When Rh substituting for Sn in rutile tin dioxide (charge 0, spin 1/2, about D2h symmetry, nucleus: Sn with 6 O at 2.06 to 2.07 Å, 4.76 Å from the atom with the most spin, mean of 4 alike) is calculated with HSE, the net spin on the atom (in its Voronoi cell) is 0.000 electrons.

When hexagonal GaN (P63mc) in which Cl substitutes for 1.39% of the N (dopant concentration 6.1×10²⁰ cm⁻³) (neutral dopants in a periodic supercell, undoped r2SCAN lattice parameters, without SOC) is calculated with TASK on r2SCAN geometries (remark: the same calculation in HSE06 missed its lab check), the rise of the absorption edge (undoped host with as many electrons in rigid bands) is 1.516 eV, the optical effective mass (undoped host with as many electrons in rigid bands) is 0.445 m_e and the unscreened plasma energy (undoped host with as many electrons in rigid bands) is 1.95 eV.

When polar Pca2₁ ZrO2 with cation-site Y and anion-site H fractions of 6.25% and 3.12% respectively (cell and ions relaxed to zero stress, single Zr30Y2O62H2 SQS cell) is calculated with GGA-PBEsol (remark: not checked against measurements), the mean optical permittivity is 5.46.

When the gas-phase dissociation MnCp(CO)(NH3)⁺ → MnCp(NH3)⁺ + CO is calculated with ωB97M-V//ωB97X-D3(BJ) (remark: not checked against measurements; a ground state's spin is unsure), the dissociation energy at 0 K is 0.34 eV.

We ran PBE0-D3(BJ)/SMD//B3LYP-D4 on Si–O bond cleavage in Si(OH)3-OAs(OH)2 (a cluster model of As-doped oxide) by H2F3⁻ in aqueous solution (1 M etchant, 3 more waters treated explicitly, associative channel) (remark: this method missed its lab check; the change with temperature is unreliable) and found that its log10 of the Eyring rate per bond in s⁻¹ (80 °C, 1 mol/L of etchant) is 3.4.

When interstitial O near the interface of amorphous HfO2 on monolayer MoS2 (0.1 Å into the monolayer MoS2 from interface 2, bonded to 3 Hf at charge +2, bonded to 3 Hf at charge -2) is calculated with TASK (remark: one site in one model; shallow levels aren't counted; includes a wider rearrangement of the stack; a charge that is stable in HSE06 wasn't tried in r2SCAN; the defect moves or rebonds away from this site), the stable charge with the Fermi level at the VBM of monolayer MoS2 is 2 e and the stable charge with the Fermi level at the CBM of monolayer MoS2 is 0.00 e.

We ran ωB97M-V/SMD//B3LYP-D4 with 12 explicit outer waters on aqueous-phase [PtI(H2O)3]+ (square-planar geometry, singlet state) and found that its total intrinsic atomic orbital charge on the outer waters is 0.50 e.

We ran r2SCAN+rVV10 on rev-vdW-DF2 geometries on an ordered monolayer of the alkyne C8H6 (R-C≡CH → RCC* + ½ H2, R = phenyl) on bare Rh(111) surface (grafting density 4.6 molecules/nm², 2 per simulation cell) (remark: this kind of calculation missed its lab check; such changes were mostly too negative) and found that its change in work function on coating is -1.53 eV.

We ran rev-vdW-DF2 on the band of the antisymmetric deformation of CH3 bonded to N (2 modes per cell) at the reacting site after the step (O)2Hf(NEtMe)2* + H2O → (O)2Hf(NEtMe)(OH)* + HNEtMe (earlier: Hf(NEtMe)4 binds at O-H and loses NEtMe as HNEtMe, then the grafted group loses NEtMe as HNEtMe to another O-H) on amorphous SiO2 with 4.1 OH per nm² (1.5 nm² cell) (remark: not checked against measurements; one small patch, and a learned potential made the glass; the product may have lower forms) and found that its infrared intensity (per cell, field normal to the surface) is 5.0 km/mol.

We ran PBEsol on HSE06 geometries on C substituting for N adjacent to C substituting for N in 2H-aluminum nitride (charge -1, spin 1/2, about Cs symmetry, nucleus: Al with 2 N at 1.89 Å and 2 C at 1.94 to 1.97 Å, 1.97 Å from the atom with the most spin) and found that its quadrupole coupling eQVzz/h of ²⁷Al is -3.53 MHz and its net spin on the atom (in its Voronoi cell) is 0.042 electrons.

When the reaction OOH* → O2* + H* on Pt(111) is calculated with r2SCAN+rVV10//rev-vdW-DF2 (remark: not checked against measurements), the reaction energy (each species adsorbed separately) is -0.17 eV.

When one impact of a neutral 15 eV Ar atom on initially clean Cu(111) carrying 9.1 Cl per square nanometre (incident along the normal, aimed at a point 0.1 Å from the highest atom, which is Cl, on a line that passes 0.11 Å from Cl 1.6 Å above the top and 1.10 Å from Cu 0.4 Å below the top, slab at 0 K, at the moment of the greatest force on the projectile) is calculated with PBEsol on r2SCAN geometries (remark: not checked against measurements; one trajectory, not a mean), the potential energy (relative to the slab at rest and the projectile far away) is 7.34 eV.

When Ag substituting for Sb in BiSbTe3 [P2/m] (ordered compound, μ_i set to the pure elements) is calculated with rev-vdW-DF2 with HSE06 band edges (remark: an unsure finite-size correction; not checked against measurements), the formation energy with Fermi level in mid gap is 0.43 eV and the most stable charge with Fermi level in mid gap is -2 e.

When an N atom (bonded to 2 H, and to Si of the surface) of intact adsorbed NH2 on Si(100)-(2×1), with one H on each dimer atom (coverage 0.85 per nm²) is calculated with HSE06 ΔSCF on r2SCAN+rVV10 geometries (remark: not checked against measurements; at best metastable, as a reacted form is lower; a bond of the surface opens), the core-level N 1s binding-energy shift (relative to N bonded to 3 H in gaseous NH3) is -2.49 eV.

We ran r2SCAN+rVV10 on β-Si3N4(10-10) with 4.5 NH2 and 4.5 NH per nm², after adsorbing 0.8 HF per nm² (A = 1.32 nm² per surface cell) and found that its shift of the vacuum level from the unmodified surface (against the potential deep in the slab) is -0.12 eV.

We ran HSE06 on r2SCAN+rVV10 geometries on wurtzite GaN with 8.33% Be and 8.33% Zr on the cation sublattice (zero pressure, single Ga40Be4Zr4N48 SQS realization, uniform (no nucleation or domain walls) switching through the layered hexagonal structure) (remark: not checked against measurements) and found that its switching barrier is 361.3 meV per formula unit.

We ran ωB97M-V//r2SCAN+rVV10 on CHF3 on GaN(0001), top Ga atoms three-quarters OH-terminated and one-quarter H2O-terminated (adsorbed as the whole molecule, 0.95 per square nanometre) (remark: not checked against measurements; the slab has an unscreened polarization field; the surface is metastable, as it has a lower form) and found that its adsorption energy (negative if bound) is -0.32 eV.

When a Ga atom (with a share of the trapped electrons; neighbours O at 1.90, 1.94, 1.96 and 2.14 Å; nearest metal In at 2.60 Å; 2.17 Å from the defect) at an O vacancy with one H 2.3 Å away (charge -1; as H on metal; the missing O was bonded to 2 In and 2 Ga; the metals nearest to the vacant site are In at 1.8 Å, Ga at 2.2 Å, In at 2.4 Å, Ga at 2.4 Å and In at 2.8 Å) in amorphous indium gallium zinc oxide with an atomic ratio of In:Ga:Zn = 3:2:1 is calculated with LAK on r2SCAN geometries (remark: such values missed their lab check; a learned potential made the glass; metals trap two of the electrons, and in HSE06 such forms are almost never as stable as charge +1; the sign means little, as η is near 1), the quadrupole coupling C_Q of ⁷¹Ga is -17.1 MHz and the field-gradient asymmetry η is 0.89.

We ran r2SCAN+rVV10 on r2SCAN geometries on brittle cleavage along a (100) sheet of Mg solutes occupying Mo lattice sites in molybdenum [Im-3m] (magnesium sheet concentration 2.52/nm², equivalent to 1 in every 4 primitive planar cells, neutral supercell, split at an interlayer distance of 1.58 Å) (remark: not checked against measurements; r2SCAN probably overstates the clean faces' magnetism) and found that its relaxed work of separation (both faces together) is 6.51 J/m².

When C substituting for N in Al7BN8 [Cm] (ordered alloy, 2a site coordinated by 1 B and 3 Al at an average distance of 1.83 Å) is calculated with r2SCAN with HSE06 band edges (remark: an unsure finite-size correction; the host's gap may be too narrow; this method missed its lab check), the transition level above valence band (+5/+3) is 0.42 eV and the transition level below conduction band (+5/+3) is 4.67 eV.

We ran HSE on a Si vacancy near the interface of SiO2 on 4H-SiC(1-100) (3.7 Å into the 4H-SiC from interface 1, at a site bonded to 4 C) (remark: one site in one model; one charge is only metastable; this method missed its lab check) and found that its vertical level above valence band of 4H-SiC (charge -3 to -4) is 3.71 eV, its relaxation energy after the vertical transition (charge -3 to -4) is 0.40 eV, its vertical level above valence band of 4H-SiC (charge -4 to -3) is 2.95 eV, its relaxation energy after the vertical transition (charge -4 to -3) is 0.35 eV and its mass-weighted displacement ΔQ between the charge states (-3/-4) is 0.8 amu^½ Å.

When the product complex of the gas-phase protolysis Ta(CH3O)5 + HCOOH → Ta(CH3O)4(HCOO) + CH3OH (singlet) is calculated with PW6B95-D3(BJ)//ωB97X-D3(BJ) (remark: not checked against measurements), the enthalpy at 298 K relative to the separated reactants is -106.9 kJ/mol.

We ran r2SCAN on HSE06 geometries on Hf substituting for Al adjacent to an Al-site vacancy in alpha-alumina [R-3c] (charge +2, spin 2, about C1 symmetry, nucleus: Al with 6 O at 1.82 to 1.95 Å, 1.95 Å from the atom with the most spin, mean of 2 alike) (remark: the ground state is unsure) and found that its quadrupole coupling eQVzz/h of ²⁷Al is -2.72 MHz and its net spin on the atom (in its Voronoi cell) is -0.010 electrons.

We ran r²SCAN on an In atom (bonded to 5 O; 2.32 Å from the defect) at an O vacancy (charge +2; the missing O was bonded to 2 In and 1 Zn; nearest metals In at 2.1 Å, Zn at 2.2 Å, In at 2.3 Å, Zn at 2.6 Å and Zn at 3.2 Å) in amorphous In-Zn-O with In:Zn = 1:2 (remark: not checked against measurements; a learned potential made the glass; without the cell's charged background, about 0.2 eV higher per unit of positive charge; with the core hole its sign may differ) and found that its initial-state In 1s binding-energy shift (relative to its element's mean in the defect-free film) is 0.05 eV and its initial-state In 1s binding-energy shift (relative to the same atom without the defect) is 0.43 eV.

When migration of the La_{B}–V_{B} pair in boron nitride [F-43m] (path: the lowest for long-range travel, charge -3) is calculated with HSE (remark: not checked against measurements), the lowest principal value of the saddle's elastic dipole less the ground state's orientation average (positive if it expands the crystal) is -20.0 eV, the middle principal value of the saddle's elastic dipole less the ground state's orientation average (positive if it expands the crystal) is 1.9 eV and the highest principal value of the saddle's elastic dipole less the ground state's orientation average (positive if it expands the crystal) is 20.0 eV.

When a C atom (bonded to H, 2 C and Ir; C-C 1.43 to 1.51 Å, C-Ir 2.18 Å; one of 4 alike) of intact adsorbed (1,3-cyclohexadiene)(methylcyclopentadienyl)iridium on 0.25 ML O(fcc)/Ir(111)-(2×2) (adsorbed at a surface density of 0.98 × 10¹⁴ per cm²) is calculated with RPBE ΔSCF on r2SCAN+rVV10 geometries (remark: not checked against measurements; partly dissociated, with a bond stretched by over 18%; a bond of the surface opens), the core-level C 1s binding-energy shift (relative to C bonded to H, 2 C and Ir in gaseous Ir(MeCp)(chd), a mean over 4 such atoms, after adding the adsorbate-free surface's work function) is -0.05 eV.

We ran r²SCAN on Ir diffusion via vacancies in ruthenium [P6_3/mmc] (substitutional on the Ru site, paired with V_Ru) (remark: this method missed its lab check on differences between solutes) and found that its activation energy of diffusion with equilibrium vacancies is 5.27 eV and its activation energy of diffusion at a fixed vacancy concentration is 2.45 eV.

When SiBr3N(CH3)2(ads) → SiBr2N(CH3)2(ads) + Br(ads) on HfSi(210) (Si termination, b < c < a setting) is calculated with harmonic transition-state theory on optB88-vdW//rev-vdW-DF2 (remark: the same calculation in rev-vdW-DF2 missed its lab check on barriers; a bond is so stretched that an adsorbate may be little more than its pieces; the saddle is mainly another motion than the bond's breaking), the log10 of the backward rate constant in s⁻¹ (300 °C, per site at unit coverages) is -5.5.

We ran PBE0-D3(BJ)//ωB97X-D3(BJ) on the gas-phase abstraction Ru(chd)(CO)3 + O → Ru(cyclo[CH2CHCHCHCHCH])(CO)3 + OH (chd: 1,3-cyclohexadiene) (remark: the same calculation in ωB97M-V missed its lab check on activation energies; the saddle lies below the separated products; a far lower saddle may exist) and found that its activation enthalpy at 298 K (from separated reactants, triplet path) is -93.8 kJ/mol.

When Be substituting for Ge in rutile germanium dioxide [P4_2/mnm] is calculated with HSE (remark: a charge may not be stable; the host's gap may be too narrow), the transition level above valence band (0/-1) is 0.80 eV, the transition level below conduction band (0/-1) is 2.98 eV, the transition level above valence band (-1/-2) is 0.98 eV and the transition level below conduction band (-1/-2) is 2.80 eV.

When an ordered monolayer of the phosphonic acid C18H39O3P (R-PO(OH)2 → RPO3H* + H*, R = octadecyl, H* on a surface anion) on bare RuO2(110) (5.1 molecules per nm², 2 per cell) is calculated with r2SCAN+rVV10 on rev-vdW-DF2 geometries (remark: not checked against measurements; r2SCAN+rVV10's magnetism here may be an artefact; not every molecule is bonded to the surface; protons moved, so the layer isn't quite the equation's product; without spin, though the layer may be magnetic), the reaction energy per molecule (from the uncoated surface and the gas, negative if favourable) is -3.94 eV.

We ran HSE on Fe substituting for Ga in indium gallium zinc oxide [R3m] (μ_i = μ_i(pure element) for every species) (remark: a hybrid suits this metal reservoir poorly; not checked against measurements) and found that its formation energy with Fermi level at valence band top (charge +1) is -0.13 eV.